With LDA, we obtain for antipolar orthorhombic (Pbca) ZrO$_2$ co-doped with 6.25 cat.% Al and 3.12 cat.% W (fully relaxed Zr$_{29}$Al$_2$WO$_{64}$ supercell, one special quasi-random structure) (remark: not checked against measurements) a shortest lattice parameter of the pseudocubic cell of 4.957 Å, an intermediate axis length of the pseudocubic unit cell of 5.010 Å and a longest pseudocubic axis of 5.180 Å.
With r²SCAN, we obtain for the antipolar Pbca phase of Hf$_{0.5}$Zr$_{0.5}$O$_2$ with Sr substituted on 3.12% of the cation sites and 1.56% of the O sites vacant for charge compensation (film constrained in plane to the (111) net of the polar phase, biaxially strained by 0%, own lowest-energy orientation, alloy modeled by one Zr$_{16}$Hf$_{15}$SrO$_{63}$ SQS) (remark: not checked against measurements) a shortest lattice parameter of the pseudocubic cell of 5.047 Å, an intermediate axis length of the pseudocubic unit cell of 5.108 Å and a longest pseudocubic axis of 5.271 Å.